Simulation summary

Crystal	Space group	System	Theory	Minimum Ta–Te interatomic distance in charge state +3 [Å]	Minimum Ta–Te interatomic distance in charge state +2 [Å]	Minimum Ta–Cd interatomic distance in charge state +1 [Å]	Minimum Ta–Te interatomic distance in charge state 0 [Å]	Minimum Ta–Te interatomic distance in charge state -1 [Å]
ordered Mg₀.₇₅Cd₀.₂₅Te	P-43m, #215	tantalum at an interstitial site, ordered alloy	hybrid DFT (HSE06)	2.96	3.04	2.80	2.78	2.77